Calculated properties

Task: estimate the r2SCAN+rVV10 result for the band of the antisymmetric Si-O stretch of O bonded to two Si and Y (one mode per cell) at the reacting site before the step Y-O-H* + HfCl4 → Y-O-HfCl3* + HCl (earlier: YCp3 binds at O-H and loses Cp as CpH, then H2O replaces the grafted group's Cp with OH, releasing CpH (twice)) on hydroxylated α-cristobalite SiO2(101) (single silanols, 4.9 OH/nm²) (A_cell = 1.6 nm²) (remark: one OH had gained or lost an atom beforehand, which the equation doesn't show).
Answer: mean bond length ⟨r⟩ of the stretching bonds 1.638 angstrom